Computed values

otherwise H-saturated Si(001)(2×1) containing rebonded SB steps, reaction GeH3SiH3(g) → GeH3* + SiH3* (dissociative adsorption) at two neighbouring rebonded atoms at a step's foot (bare Si and bare Si), surface cell area 4.73 nm² by transition-state theory on HSE06-D3(BJ)//r2SCAN+rVV10 (remark: r2SCAN+rVV10 missed its lab check on barriers) -> log10 k (s⁻¹) for barrier crossing from the adsorbed state, 800 °C 11.4, log10 k (s⁻¹) for barrier crossing from the adsorbed state, 1000 °C 11.5
otherwise clean Si(001)-(2×1) with all first-layer atoms being Ge, reaction SnH2* → Sn* + H2(g) (elimination from an adsorbed fragment; the group's H leaves with one of its own H atoms) bridging neighbouring atoms of two dimers in one row (Ge and Ge), surface cell area 2.36 nm² by transition-state theory on RPBE//r2SCAN+rVV10 (remark: not checked against measurements; the surface rearranged as it relaxed) -> base-10 logarithm of the rate constant (s⁻¹) at 400 °C, with the start of the path as the reference state 7.0, base-10 logarithm of the rate constant (s⁻¹) at 600 °C, with the start of the path as the reference state 8.4, base-10 logarithm of the rate constant (s⁻¹) at 800 °C, with the start of the path as the reference state 9.3, base-10 logarithm of the rate constant (s⁻¹) at 1000 °C, with the start of the path as the reference state 9.9
amorphous SiO2 surface with an OH density of 4.1 nm⁻², reaction O-SiHCl2* + H2O → O-SiHCl(OH)* + HCl (co-reactant's ligand exchange; following O-H* + SiHCl3 → O-SiHCl2* + HCl; the grafted Si is bonded to one O of the surface), surface cell area 1.45 nm² by transition-state theory on HSE06-D3(BJ)//r2SCAN+rVV10 (remark: r2SCAN+rVV10 missed its lab check on barriers; one patch of a glass that a learned potential made) -> log10 k (s⁻¹) for barrier crossing from the adsorbed state, 300 °C 5.9, log10 k (s⁻¹) for barrier crossing from the adsorbed state, 400 °C 6.7